formula & space group & case & method & remark & result \\
\hline
C$_{6}$H$_{14}$Fe$_{2}$N$_{4}$O$_{4}$Se$_{2}$ & P-1 & - & optB88-vdW+U & - & hole effective mass (harmonic mean over directions) 2.658 m₀ \\
Pd$_{6}$CoPtNi$_{4}$ & Amm2 & - & PET-OMat-S (machine-learned potential) & - & min. optical phonon freq. at Γ (imag. as negative) 34.92 cm^-1 \\
Co$_{3}$CuAl$_{4}$ & P4/mmm & -1.2% axial strain in the [100] direction & r2SCAN meta-GGA & - & cell volume per atom 12 A^3/atom \\
Hf$_{4}$BP$_{3}$ & Pm-3m & - & PBEsol+SOC & - & density of electronic states g(E) within roughly 0.2 eV on either side of the Fermi level 0.370 states/eV per atom \\
Fe$_{5}$Pt$_{4}$Ni & P4/mmm & +0.75% axial strain in the [001] direction & HSE06 hybrid DFT & doubtful & E$_{strain}$ 0.451 meV per atom \\
CoIrPt$_{2}$Cu$_{2}$ & C2/m & - & DFT-LDA & - & magnetization M 0.4 μB per atom \\
TlYbSe$_{2}$ & P6$_{3}$/mmc & - & HSE06+BSE & - & n at 589 nm including e–h interaction 3.288 \\
Hf$_{2}$Ta$_{3}$Sb$_{4}$ & Cm & - & r2SCAN meta-GGA & - & cell volume per atom 22 A^3/atom \\
Cs4IrS4 & C2/m & +3% uniaxial strain along [100] & DFT-LDA & not the ground state; doubtful: the run may have ended in a false, metastable or unconverged electronic or spin state & magnetization M 0.0 μB per atom \\
WNb$_{2}$S$_{6}$ & P-6m2 & - & GFN1-xTB (tight binding) & doubtful: it relaxed to a cell whose proportions differ from the given one's by over 8%; without LO-TO splitting & highest-frequency Γ mode without LO–TO splitting 429 cm^-1 \\
PdIn5 & P4/mmm & -0.75% uniaxial strain along [110] & HSE06 hybrid DFT & - & calculated E$_{g}$ 0.0 eV \\
SnS2O8 & C2/m & at 1 GPa & rev-vdW-DF2 & doubtful & hole effective mass (harmonic mean over directions) 8.226 m₀ \\